BiPd₂Mg (P4/mmm)
functional: DFT-r2SCAN
resistivity times mean free path along worst axis: 14.4 ×10⁻¹⁶ Ω m²

Zn₇AgSr₂ (P4̄m2)
functional: DFT-r2SCAN
resistivity times mean free path along worst axis: 20.8 ×10⁻¹⁶ Ω m²

UTh₃Sr₄N₈ (R3̄m)
functional: DFT-r2SCAN
resistivity times mean free path along worst axis: 43.9 ×10⁻¹⁶ Ω m²
spin polarisation of current: -2 %

Pt₂RhRu (I4̄m2)
functional: DFT-r2SCAN
resistivity times mean free path along worst axis: 8.27 ×10⁻¹⁶ Ω m²

Pd₆Sr₃As₄P₂ (Immm)
functional: DFT-r2SCAN
resistivity times mean free path along worst axis: 49.5 ×10⁻¹⁶ Ω m²

RhRuSc₂ (P4/mmm)
functional: DFT-r2SCAN
resistivity times mean free path along worst axis: 10.2 ×10⁻¹⁶ Ω m²

Os₂AgO₂Br₆ (Cm)
functional: r2SCAN+rVV10
resistivity times mean free path along worst axis: 181 ×10⁻¹⁶ Ω m²

Li2PaCoH8 (P2/m)
functional: DFT-r2SCAN
resistivity times mean free path along worst axis: 75.9 ×10⁻¹⁶ Ω m²
spin polarisation of current: 84 %

Nb2Al3 (Fdd2)
functional: DFT-r2SCAN
resistivity times mean free path along worst axis: 21.2 ×10⁻¹⁶ Ω m²

Zn₆YCa₅ (Cmmm)
functional: DFT-r2SCAN
resistivity times mean free path along worst axis: 14.9 ×10⁻¹⁶ Ω m²

CaY2Pt2 (P4/mbm)
functional: DFT-r2SCAN
resistivity times mean free path along worst axis: 17.8 ×10⁻¹⁶ Ω m²

Mg5Ni6In (Cmmm)
functional: DFT-r2SCAN
resistivity times mean free path along worst axis: 13.3 ×10⁻¹⁶ Ω m²
spin polarisation of current: 49 %